Calculated properties

MgO, Ti_Mg-Al_Mg pair, charge 0, spin 3/2, about C2v symmetry, nucleus: Mg with 6 O at 2.09 to 2.33 Å, 2.95 Å from the atom with the most spin, mean of 2 alike
functional: r2SCAN on HSE06 geometries
remark: the isotropic part lacks core polarization
isotropic HFCC of magnesium-25: -2.40 MHz
²⁵Mg axial hyperfine parameter b (A∥ = a + 2b): -0.26 MHz